Computed values

Task: estimate the DFT (r2SCAN) result for trigonal Ra$_2$CaO$_3$ in No. 164.
Answer: incompressibility 76 GPa

Q: What does r²SCAN+rVV10 give for Ag(111)/TaN-terminated ε-TaN-structured TaN(0001)?
A: The reversible work per unit area to separate the interface into two free surfaces is 1.51 J/m2, the min(W$_{sep}$, 2γ_metal) is 1.51 J/m2, the equilibrium contact angle is 77.2 deg and the separation between the metal and substrate slabs is 2.38 Å.

Task: estimate the r²SCAN+rVV10 with HSE06 band edges result for MnPd(101) deposited on La$_2$Pd$_2$O$_5$(110) (remark: this method failed a lab check: a barrier's change between two metals on one substrate).
Answer: n-type SBH 0.720 eV and p-type SBH 2.14 eV

Q: What does r²SCAN+rVV10 give for GeS$_2$(001) with a Nb(100) overlayer (remark: this method failed a lab check: work of separation)?
A: The work per unit area to separate the interface into two free surfaces is 4.10 J/m2.

Task: estimate the DFT (r2SCAN) result for SrZnO2 in P3121.
Answer: calculated density 5.06 g/cc, energy above the convex hull of competing phases 27 meV atom⁻¹ and crystal binding energy relative to isolated atoms 4.53 eV/atom

Q: What does r²SCAN+rVV10 give for NaLuS$_2$(0001) with a rhombohedral InSe(0001) overlayer?
A: The work per unit area to separate the interface into two free surfaces is 0.302 J/m2, the shortest interatomic distance across the interface is 3.16 Å and the interface dipole potential is 0.899 eV.

Q: What does DFT (r2SCAN) give for Fe$_3$Al/a-HfO$_2$ (remark: a learned potential made the glass; this method failed a lab check: effective work function on HfO₂)?
A: The effective workfunction Φ$_{eff}$ is 3.84 eV.

Task: estimate the r²SCAN+rVV10 with HSE06 band edges result for K$_3$As(10$\bar{1}$0) grown on InP(110).
Answer: valence band offset of the film with respect to the substrate 0.776 eV and conduction band offset of the film with respect to the substrate 0.123 eV

Task: estimate the r²SCAN with HSE06 band edges result for Ge(100) with an Y$_5$Ge$_3$ overlayer.
Answer: n-type SBH 0.324 eV and p-type SBH 0.328 eV

Task: estimate the r²SCAN+rVV10 result for Fm-3m SrSe(100) on P63/mmc Li3P(0001).
Answer: work per unit area to separate the interface into two free surfaces 0.451 J/m2, shortest interatomic distance across the interface 2.56 Å and interface dipole potential 0.171 eV

Task: estimate the r²SCAN+rVV10 result for Mg$_4$Ta$_2$O$_9$(0001) with a NbB(001) overlayer (remark: this method failed a lab check: work of separation).
Answer: work per unit area to separate the interface into two free surfaces 1.68 J/m2

Q: What does r²SCAN with HSE06 band edges give for Hf/a-HfSiO$_4$ (remark: a learned potential made the glass; doubtful)?
A: The p-type SBH is 4.94 eV.

Q: What does r²SCAN+rVV10 give for Mo(100) with a LaSe(100) overlayer?
A: The work per unit area to separate the interface into two free surfaces is 2.39 J/m2, the shortest interatomic distance across the interface is 2.84 Å and the contact potential difference V$_{CPD}$ is -1.76 eV.

Task: estimate the r²SCAN+rVV10 with HSE06 band edges result for Pt(110) deposited on LaAsTe(001) (remark: this method failed a lab check: a barrier's change between two metals on one substrate).
Answer: n-type SBH 0.0358 eV and p-type SBH 0.419 eV

Task: estimate the r²SCAN+rVV10 with HSE06 band edges result for Fm-3m SrS(100) on P42/mnm NiF2(100).
Answer: valence band offset of the film with respect to the substrate 3.31 eV and conduction band offset of the film with respect to the substrate 0.733 eV

Task: estimate the r²SCAN+rVV10 result for bcc W(111) with a HfGe$_2$(010) overlayer, coincidence cell 3.
Answer: work per unit area to separate the interface into two free surfaces 4.29 J/m2, shortest interatomic distance across the interface 2.51 Å and contact potential difference V$_{CPD}$ -0.466 eV

Task: estimate the r²SCAN+rVV10 with HSE06 band edges result for CaH$_2$(011) grown on ZnSnP$_2$(110).
Answer: valence band offset of the film with respect to the substrate -1.60 eV and conduction band offset of the film with respect to the substrate 0.813 eV

Task: estimate the r²SCAN+rVV10 result for BiOCl on ZrSe2.
Answer: binding energy between the layers 12.0 meV/Å², separation between the two sheets 3.36 Å and interface dipole energy -0.0604 eV

Q: What does r²SCAN+rVV10 give for P4/mmm FeNi(100) on Pm-3m FeCo(110)?
A: The work per unit area to separate the interface into two free surfaces is 4.41 J/m2, the shortest interatomic distance across the interface is 2.30 Å and the contact potential difference V$_{CPD}$ is -0.516 eV.

Task: estimate the r²SCAN+rVV10 with HSE06 band edges result for P-3m1 Tm2O2S(0001) on P63/mmc WSe2(0001) (remark: 4f levels left out).
Answer: valence band offset of the film with respect to the substrate -0.594 eV and conduction band offset of the film with respect to the substrate 2.12 eV

Task: estimate the r²SCAN+rVV10 with HSE06 band edges result for IrGe(001) deposited on GaP(100) (remark: this method failed a lab check: a barrier's change between two metals on one substrate).
Answer: n-type SBH 1.37 eV and p-type SBH 0.844 eV

Task: estimate the r²SCAN+rVV10 result for Sr$_2$Ta$_2$O$_7$(010) with an ilmenite-type CaSnO$_3$(10$\bar{1}$4) overlayer.
Answer: work per unit area to separate the interface into two free surfaces 1.15 J/m2, shortest interatomic distance across the interface 2.26 Å and interface dipole potential 1.37 eV

Task: estimate the r²SCAN+rVV10 with HSE06 band edges result for NbSe$_2$(0001) deposited on Ag$_3$PSe$_4$(110) (remark: this method failed a lab check: a barrier's change between two metals on one substrate).
Answer: n-type SBH 1.04 eV and p-type SBH 0.287 eV

Task: estimate the r²SCAN+rVV10 with HSE06 band edges result for InS(101) grown on 6H SiC(0001)A, coincidence cell 2.
Answer: valence band offset of the film with respect to the substrate -0.0386 eV and conduction band offset of the film with respect to the substrate -1.07 eV